Calculated properties

Task: estimate the MACE-MPA-0 (machine-learned potential) result for In2BiSbO8 (space group Immm).
Answer: lowest optical phonon at the zone centre (negative if imaginary) 76.44 cm⁻¹

Q: What does r²SCAN give for monoclinic silver cobalt sulfide (AgCoS₂) (space group C2/m)?
A: The calculated band gap is 0.63 eV.